wurtzite AlN, complex formed by a substitutional Si impurity at the Al site and a vacant N site, Cs-symmetric defect, net charge +1 / HSE06 at r2SCAN's lattice / average Si–N bond length over 3 bonds to the defect Si 1.792 Å